Calculated properties

monoclinic Ag2MgS4Si (Pc), (010) surface, slab: large by the study of adsorption in HSE06 (starting from r2SCAN's structures) (remark: at this coverage) → HSE06 adsorption energy of H 1.43 eV
orthorhombic AlBaInTe4 (I222) by r2SCAN meta-GGA → modulus of elasticity in shear 14 GPa, elastic modulus (E) 36 GPa